Computed values

Neutral V_{Zr} in ZrNbN2 (P3m1, No. 156) (36-atom host supercell) was studied in GGA-PBEsol, where its mean outward shift of the defect site's first shell of neighbours equals 0.062 Å and its largest shift of a host atom equals 0.079 Å. Neutral Mg_{Si} in Mg2SiO4 (Fd-3m, No. 227) (56-atom host supercell) was studied in GGA-PBE, where its mean outward shift of the defect site's first shell of neighbours equals 0.267 Å and its largest shift of a host atom equals 0.267 Å.